Calculated properties

* Fr4AuBr3 in Cmmm: r2SCAN formation energy -1.59 eV atom⁻¹
* Al3SiCN3 in Pm: SCAN+rVV10 cell volume per atom 10.3 Å3/atom